Calculated properties

## intermetallic SrScPt2Zn (I-4m2, tetragonal)
r²SCAN results
wavelength (dip in reflectance): 530 nm
reflectance (dip in reflectance): 40 %

## Ni(IO3)2 (P21)
r²SCAN results
electron effective mass: 7.90 electron masses

## titanium chromium gallium carbide (TiCrGaC) (P-3m1, trigonal)
r²SCAN results
plasma frequency: 3.25 eV
rms Fermi velocity: 3.84 ×10⁵ m/s
resistivity times mean free path: 18.8 ×10⁻¹⁶ Ω m²
lowest plasma frequency: 0.50 eV
highest plasma frequency: 3.97 eV
resistivity times mean free path along best axis: 12.6 ×10⁻¹⁶ Ω m²

## K3AgCo2Br8 (P-3m1)
r²SCAN+U+rVV10 shifted to the HSE06 gap results
refractive index at long wavelengths: 1.78
electronic permittivity: 3.16
refractive index at 589 nm: 1.82
birefringence at long wavelengths: 0.034
birefringence at 589 nm: 0.035
Abbe number: 23

## Zr2ZnAs (P21/m)
r²SCAN results
interband ε2 (0.5 eV): 29
interband ε2 (0.75 eV): 26
interband ε2 (1 eV): 22
interband ε2 (1.25 eV): 23
interband ε2 (1.5 eV): 21
interband ε2 (2 eV): 16

## Hf2TiSe6 (C2/m)
r²SCAN+rVV10 results
shear modulus: 18.0 GPa
Young's modulus: 46.0 GPa
Poisson ratio: 0.28
density: 6.52 g/cm³
hydrostatic bulk modulus: 27.7 GPa
universal anisotropy index: 10

## Rb2TeSe2 (Imm2, orthorhombic)
r²SCAN with spin–orbit coupling results
valence spin splitting: 1 meV
conduction spin splitting: 4 meV

## ordered CsSn0.25Ge0.75Cl3 (Im-3m, cubic)
r²SCAN+rVV10 results
nearest neighbours (Ge–Cl): 2.58 Å
nearest neighbours (Sn–Cl): 2.73 Å
nearest neighbours (Cs–Cl): 3.75 Å

## neodymium nickel gallium selenide (Nd3NiGaSe7) (P63, hexagonal)
r²SCAN results
distance to the next valence band of its spin: 0.00 eV

## ordered Ga0.5Al0.5Br2 (Pnna, orthorhombic)
r²SCAN+rVV10 results
electron effective mass: 1.20 electron masses

## intermetallic Sc4IrZn (F-43m, cubic)
r²SCAN results
wavelength (dip in reflectance): 400 nm
reflectance (dip in reflectance): 41 %

## PuRu3C (Pm-3m)
r²SCAN results
mean Bader basin volume (Pu): 17.2 Å³
mean Bader basin volume (Ru): 15.4 Å³
mean Bader basin volume (C): 8.0 Å³